According to DFT-r2SCAN, Ti3ScN5 (#8) has a V/N of 11 A^3/atom.

According to DFT-PBE, TiLi2O3 (#15) has a V/N of 11 A^3/atom.